Simulation summary

We ran HISS on a V_O–H complex near the m-HfO2(001)/a-SiO2 interface (0.5 Å from interface 2 in m-HfO2) (remark: one site in one model; the passivant doesn't stay bonded at the defect; includes a wider rearrangement of the stack; its depth differs with its charge; the same calculation in HSE06 missed its lab check) and found that its transition level above valence band of monoclinic HfO2 (+3/+1) is 3.15 eV.